| Compound | Method | Remark | Shortest adsorbate-to-substrate Si–Hf bond distance [Å] | Shortest adsorbate-to-substrate H–Hf bond distance [Å] | Longest F–Si bond in the adsorbed species [Å] | Longest Si–H bond in the adsorbed species [Å] |
|---|---|---|---|---|---|---|
| SiH2F2 adsorbed on Si-terminated HfSi(210) (axes b < c < a) | rev-vdW-DF2 | some starts fell apart, so it may be short-lived | 2.77 | 1.97 | 1.62 | 1.64 |